According to r2SCAN, Re on Ga's site in GaAl7N8 (Cm) (an ordered alloy) has a distance from the Re atom to its nearest neighbour, N (charge +4) of 1.84 Å, a displacement of the Re atom from the lattice site (charge +4) of 0.04 Å, a distance from the Re atom to its nearest neighbour, N (charge +3) of 1.88 Å, a displacement of the Re atom from the lattice site (charge +3) of 0.07 Å, a distance from the Re atom to its nearest neighbour, N (charge +2) of 1.94 Å and a displacement of the Re atom from the lattice site (charge +2) of 0.10 Å.
At the DD-RSH-CAM level, Re_Si in Si2CN4 (Aea2) shows a distance from the Re atom to its nearest neighbour, N (charge +3) of 1.77 Å, a displacement of the Re atom from the lattice site (charge +3) of 0.03 Å, a distance from the Re atom to its nearest neighbour, N (charge +2) of 1.81 Å, a displacement of the Re atom from the lattice site (charge +2) of 0.09 Å, a distance from the Re atom to its nearest neighbour, N (charge +1) of 1.83 Å and a displacement of the Re atom from the lattice site (charge +1) of 0.17 Å.